First-principles data

DD-PBE0 on HSE06 geometries run on 4H-silicon carbide, Pt interstitial, 4H polytype, charge +1, spin 1/2, about C1 symmetry, nucleus: C with 3 Si at 1.79 to 2.17 Å and 1 Pt at 1.93 Å, with the most spin finished: carbon-13 contact hyperfine coupling = 73.2 MHz, dipolar ¹³C hyperfine coupling constant T (A∥ = a_iso + 2T) = 44.2 MHz, spin density integrated over the atom's Voronoi cell = 0.473 electrons
HSE06 run on cubic diamond (carbon), O on a lattice site complexed with O on a lattice site, charge +1, spin 1/2, about Cs symmetry, nucleus: C with 4 C at 1.53 to 1.55 Å, 2.34 Å from the atom with the most spin finished: carbon-13 contact hyperfine coupling = 30.9 MHz, dipolar ¹³C hyperfine coupling constant T (A∥ = a_iso + 2T) = 3.29 MHz, spin density integrated over the atom's Voronoi cell = 0.028 electrons, s contribution to the site's PAW-sphere spin magnetisation = 0.004 electrons, site-projected net spin of p character (PAW sphere) = 0.015 electrons